First-principles data

According to ωB97M-V/SMD//B3LYP-D4 with 12 explicit outer waters, the aqueous equilibrium [Ce(H2O)8]³⁺ + Br⁻ ⇌ [CeBr(H2O)8]²⁺ (remark: this method missed its lab check; the method's mean absolute error on like measurements is 1.8 log units) has a log K for binding at 25 °C of -3.3 and a standard Gibbs free energy change for the reaction at 25 °C of 18.8 kJ/mol.
At the r2SCAN meta-GGA level, a Ga dangling bond (backed by three N) with added OH near the interface of SiO2 on the polar faces of GaN (0.7 Å into the GaN from interface 1, the Ga face, (0001), of GaN against SiO2) (remark: one site in one model; the site was built around H, so may be tight; a lower structure may be missing; the defect moves or rebonds away from this site; not checked against measurements) shows an E$_{bind}$ (>0 = bound) relative to free OH•, charge +1 before and after of 3.43 eV, a binding energy (positive if bound) relative to a free OH radical (Fermi level at the VBM of GaN) of 5.31 eV and a binding energy (positive if bound) relative to a free OH radical (Fermi level at mid-gap of GaN) of 4.13 eV.